DFT results

Ir2Mg2PtY3Zn in No. 38 by r2SCAN => interband contribution to ε_2 at 3 eV 14, interband contribution to ε_2 at 5 eV 6.3
MnAs2Se4 in C2/m by HSE06 => calculated smallest direct gap 1.37 eV
Br2Cl2CuFe in No. 1 by r2SCAN+U+rVV10 => mean Bader charge on copper atoms 0.68 e, mean Bader charge on iron atoms 1.46 e, mean Bader charge on bromine atoms -0.49 e, mean Bader charge on chlorine atoms -0.59 e
BaAuGa intermetallic in No. 187 by r2SCAN => mean Bader charge on barium atoms 1.28 e, mean Bader charge on gold atoms -1.11 e, mean Bader charge on gallium atoms -0.17 e
Mg2RhIr2Zn5 intermetallic in No. 127 by r2SCAN => Rh 4d orbital occupancy per atom 8.8, E_F-referenced center of mass of the occupied Rh 4d partial DOS -2.04 eV, Ir 5d orbital occupancy per atom 8.7, E_F-referenced center of mass of the occupied Ir 5d partial DOS -2.54 eV, Zn 3d orbital occupancy per atom 10, E_F-referenced center of mass of the occupied Zn 3d partial DOS -7.43 eV
dilithium chromate in No. 148 by r2SCAN shifted to the HSE06 gap => refractive index n (λ → ∞) 1.92, clamped-ion dielectric permittivity ε(∞) 3.68, index of refraction at 589 nm 1.99, optical anisotropy Δn in the long-wavelength limit 0.001, birefringence at 589 nm 0.003, ν_d 18
Zr4Ir3Pd intermetallic in No. 6 by r2SCAN => stiffness coefficient c46 -1.2 GPa
LaAu2Zn3 intermetallic in No. 191 by r2SCAN => Zn NQCC (absolute value) 10.7 MHz, highest NQR transition frequency for Zn 3.00 MHz